DFT results

Crystal; Symmetry; Case; Functional; D(E) averaged from about 0.4 eV below to about 0.4 eV above E_F [states/eV per atom]
Ta2W; C2/m; -; WC; 0.937
TaSn2S4Se2; P-3m1; Ga_{Sn}, 1/8 substitution; rVV10; 0.371